Compound & Space group & Case & Method & Result \\
\hline
AlInN$_{6}$Sc$_{4}$ & C2/m, monoclinic & Zr dopant on a Sc site (site 1 of 2), 1 in 8 & DFT-PBE & lattice parameter a 16.38 Å; length of lattice vector b 3.185 Å; cell parameter along the c axis 5.525 Å; doped-site bond distance d$_{avg}$, averaged over the 6 nearest neighbours 2.229 Å; atomic volume change ΔΩ/Ω$_{0}$ 0.577 % \\
dyscrasite (Ag$_{3}$Sb) & Pmm2, orthorhombic & Zn dopant on an Ag site (site 2 of 3), under -0.5% of biaxial strain in the (001) plane, 4.17% Zn & DFT-PBEsol & lattice parameter a 3.137 Å; length of lattice vector b 4.660 Å; cell parameter along the c axis 5.129 Å; doped-site bond distance d$_{avg}$, averaged over the 12 nearest neighbours 3.005 Å; atomic volume change ΔΩ/Ω$_{0}$ -0.125 % \\
lithium hydrogen sulfide & Pmc2$_{1}$, orthorhombic & neutral S monovacancy (site 2 of 2), 24-atom cell & DFT-PBEsol & calculated max. energy gap near E$_{F}$ 3.443 eV; calculated energy gap between occupied and unoccupied states 3.443 eV \\
Al2TaNbO8 & Pnc2 & neutral Ta vacancy, 48-atom cell & DFT (r2SCAN) & net spin magnetic moment per cell 5 Bohr magnetons; largest on-site spin moment 1.078 Bohr magnetons \\